r2SCAN+rVV10 run on (110) face of GaAs whose topmost Ga atoms each carry one OH and whose topmost As atoms each carry one H, band of the torsion of OH bonded to Ga (one mode per cell) at the reacting site after the step O-H* + SiMe3(NMe2) → O-SiMe3* + HNMe2, slab model with a cell area of 1.4 nm² (remark: not checked against measurements; the product may have lower forms) finished: per-cell infrared absorption intensity for light polarized normal to the surface = 12 km/mol
HSE06+D3(BJ)//r2SCAN+rVV10 run on tin cluster (n = 6) on a monolayer MoTe2 support, lowest total energy among the structures sampled, no cluster-surface reaction (remark: the same calculation in r2SCAN+rVV10 missed its lab check) finished: cluster binding energy per atom vs. separated adatoms on the surface (positive = bound) = 1.44 eV, average binding energy per atom of the supported cluster, free-atom reference (positive = bound) = 2.88 eV, ΔE of fission into supported clusters of size 4 and 2 = 1.92 eV
DFT-HSE06 run on zinc-blende CdTe [F-43m], Ru on Cd's site, with the pure elements as reservoirs (remark: a hybrid suits this metal reservoir poorly; not checked against measurements) finished: energy of defect formation with the Fermi level at the gap centre = 2.57 eV, energetically most favorable charge state, Fermi level halfway between VBM and CBM = 0.00 e, formation energy at the VBM for charge state +2 = 1.94 eV, formation energy at the VBM for charge state +1 = 2.09 eV, formation energy at the VBM for charge state 0 = 2.57 eV, formation energy at the VBM for charge state -1 = 3.56 eV
BEEF-vdW on rev-vdW-DF2 geometries run on (0001) face of bare cobalt, ordered monolayer of the phosphonic acid C12H24F3O3P (R-PO(OH)2 → RPO3H* + ½ H2, R = 12,12,12-trifluorododecyl), coverage 3.81 molecules nm⁻², 1 per surface cell (remark: not checked against measurements; uncertain by about 0.2 μB) finished: change in slab spin moment due to the molecular overlayer (ferromagnetic state) = 0.1 μB per molecule
DFT-HSE06 run on 4H-SiC [P63mc], vacancy of Si next to interstitial F, on the quasi-cubic site of Si, net spin 1 μB at charge -2 and 0 μB at charge -3 (remark: such barriers missed their lab check, and real ones can be far lower) finished: height of the crossing point above the initial-state minimum in the configuration coordinate diagram, electron capture at q = -2 = 0.03 eV, Marcus-theory energy barrier to electron capture, initial charge -2 = 0.02 eV
HSE06 on r2SCAN+rVV10 geometries run on Ce-substituted Pbca ZrO2 (antipolar orthorhombic), Ce/(all cations) = 12.5%, ε_xx = ε_yy = +2% referred to the polar phase's (001) plane, this phase's own lowest-energy orientation, one SQS realization, Zr28Ce4O64 (remark: not checked against measurements) finished: calculated VBM–CBM gap (counting any defect levels) = 3.86 eV
BEEF-vdW on rev-vdW-DF2 geometries run on (0001) face of bare titanium, ordered monolayer of the carboxylic acid C9H18O2 (R-COOH → RCOO* + ½ H2, R = octyl) (remark: not checked against measurements; r2SCAN+rVV10's magnetism here may be an artefact; a small difference, which magnifies errors; at one density or more, a carboxylate has bent over, and binds through its carbon too; at one density or more, without spin, though the layer may be magnetic) finished: ΔE per added molecule (3.85 → 4.49 molecules/nm², ΔE < 0 favorable) = -4.2 eV, ΔE per added molecule (4.49 → 5.39 molecules/nm², ΔE < 0 favorable) = -1.6 eV
CCSD(T)//ωB97X-D3(BJ) run on gas-phase dissociation SeH(NEt2) → Se(NEt2) + H (remark: not checked against measurements) finished: dissociation energy at 0 K = 2.73 eV
r2SCAN+rVV10 run on a shorted capacitor of tetragonal (P4mm) BaTiO3 (001) between VN(001) electrodes, 16 cation planes thick, ending in TiO2 below and BaO above, rock-salt VN strained to fit the film, abrupt single-domain model, polarized away from the top interface, at the interface that the polarization points away from (remark: not checked against measurements) finished: O(film)–V(electrode) contacts per unit interface area = 6.4 per nm², shortest O(film)–V(electrode) distance = 1.78 angstrom, average length of interfacial contacts between O atoms of the film and V atoms of the electrode = 1.78 angstrom, Ba(film)–V(electrode) contacts per unit interface area = 31.8 per nm², shortest Ba(film)–V(electrode) distance = 3.11 angstrom, average length of interfacial contacts between Ba atoms of the film and V atoms of the electrode = 3.55 angstrom
HISS + one-dimensional multiphonon theory with HSE06 coupling run on magnesium oxide [Fm-3m], oxygen vacancy, total magnetization (μB): 1 for q = +1, 0 for q = 0 (remark: other routes probably dominate; such values missed their lab check badly, and real capture can be far faster) finished: electron-capture cross section of the +1 charge state at 300 K, direct multiphonon process = 5.3e-19 cm²
PBEsol on r2SCAN geometries run on HfB2 [P6/mmm], Ni migration by the vacancy mechanism, on Hf's site, paired with a vacancy of Hf (remark: the same calculation in r2SCAN missed its lab check; may not be converged with the cell's size; a lower path may be missing) finished: E_a for diffusion at constant c_v = 4.72 eV
PBEsol on HSE06 geometries run on polar orthorhombic hafnium oxide [Pca21], lutetium incorporated on the hafnium sublattice, charge +1, spin 1, about C1 symmetry, nucleus: O with 3 Hf at 2.05 to 2.29 Å, 2.36 Å from the atom with the most spin (remark: a lower, rearranged state exists; the electron may be partly the host's own) finished: isotropic hyperfine interaction with the oxygen-17 nucleus = -11.4 MHz, anisotropic part b of the ¹⁷O hyperfine interaction (A∥ = a_iso + 2b) = -22.5 MHz, oxygen-17 quadrupole coupling constant (QCC) = -4.39 MHz, site spin magnetisation (Voronoi-cell integration) = 0.297 electrons
ωB97X-V run on reactant complex of the gas-phase protolysis Ni(acac)2 + HCOOH → Ni(HCOO)(acac) + Hacac, triplet; Hacac: acetylacetone (enol), acac: acetylacetonate finished: scissile Ni–O bond distance = 1.99 angstrom, Mayer bond order of the Ni–O bond broken in the reaction = 0.79, scissile H–O bond distance = 1.03 angstrom, Mayer bond order of the H–O bond broken in the reaction = 0.86, Ni–O distance (bond formed in the reaction) = 2.13 angstrom, MBO(Ni–O) for the bond formed during the reaction = 0.29
r2SCAN molecular dynamics run on clean Al(111) surface after addition of 3.6 F/nm², recoil ejection of AlF from the surface, collective outward-normal kick to AlF, 3 Al-Al and 2 Al-F surface bonds, Al 1.57 Å below the highest atom, 0.83 nm² cell, 0 K (remark: this method missed its lab check on differences between elements' cohesive energies; the threshold for a recoil of one of its atoms alone could be quite different) finished: energy threshold for recoil-induced ejection (E_thr) = 5.50 eV, threshold recoil energy normalized to the frozen-atom removal energy = 1.44
r2SCAN-D4//ωB97X-D3(BJ) run on the reactant complex of the gas-phase abstraction Al(CH3CH(CH3)O)(CH3)2 + O → Al(CH3CH(CH3)O)(CH2)(CH3) + OH, triplet (remark: not checked against measurements) finished: ΔH(298 K) relative to separated reactants = -186.3 kJ/mol
DFT-r2SCAN run on a-Ga-Zn-O (cation ratio Ga:Zn = 5:1), O atom (bonded to 3 Ga at 1.83 to 1.99 Å), melt-quench model no. 4, without defects (remark: such values missed their lab check; a learned potential made the glass) finished: ¹⁷O quadrupolar coupling constant C_Q = 5.52 MHz, electric field gradient asymmetry parameter = 0.39